DFT results

With PET-OMat-S (machine-learned potential), we obtain for SnSi2Ge3 (space group P3m1) a formation enthalpy of 0.09 eV atom⁻¹.
With LDA (VWN), we obtain for SnZrPb2O6 (space group P4/mmm) a calculated lowest direct band-gap energy E_dir of 2.366 eV.